{"compound": "monoclinic Al3 Ga2 Sr1", "space_group": "C2/m", "method": "r2SCAN", "imaginary dielectric function ε2 (interband only) at 0.5 eV": 69, "imaginary dielectric function ε2 (interband only) at 0.75 eV": 49, "imaginary dielectric function ε2 (interband only) at 1 eV": 44, "imaginary dielectric function ε2 (interband only) at 1.25 eV": 43, "imaginary dielectric function ε2 (interband only) at 1.5 eV": 34, "imaginary dielectric function ε2 (interband only) at 2 eV": 30}